1. PbO (lead monoxide), free-standing 2D crystal, +2.4% uniaxial strain in its plane, at right angles to a shortest lattice vector: DFT (PBE) CBM effective mass 0.44 m₀